## initial complex of MoOF4 with AlH3 on the gas-phase ligand-exchange pathway to MoH(O)F3 + AlH2F, 2S+1 = 1
ωB97X-D3(BJ) results
distance between the Mo and F atoms whose bond is broken in the reaction: 1.83 Å
Mayer bond order (MBO) of the Mo–F bond cleaved during the reaction: 0.98
distance between the Al and H atoms whose bond is broken in the reaction: 1.76 Å
Mayer bond order (MBO) of the Al–H bond cleaved during the reaction: 0.39
molybdenum–hydrogen distance for the bond that the reaction forms: 1.86 Å
Mayer bond order of the new Mo–H bond made by the reaction: 0.57